CoFeNbMg₃ in No. 216
functional: r²SCAN
volumetric mass density: 4.46 g/cm³
energy above the lowest-energy combination of other phases: 156 meV atom⁻¹
cohesive energy: 3.41 eV per atom
density of states at the Fermi level: 0.63 per eV per atom

ZnCoMn₂ in No. 44
functional: r²SCAN
volumetric mass density: 7.50 g/cm³
energy above the lowest-energy combination of other phases: 64 meV atom⁻¹
cohesive energy: 3.29 eV per atom
density of states at the Fermi level: 0.50 per eV per atom

Tl₄O₄C in No. 2
functional: r²SCAN
volumetric mass density: 8.00 g/cm³
energy above the lowest-energy combination of other phases: 14 meV atom⁻¹
cohesive energy: 4.06 eV per atom

Pd₃Ni₂ in No. 166
functional: r²SCAN
volumetric mass density: 10.70 g/cm³
energy above the lowest-energy combination of other phases: 23 meV atom⁻¹
cohesive energy: 4.32 eV per atom
density of states at the Fermi level: 0.46 per eV per atom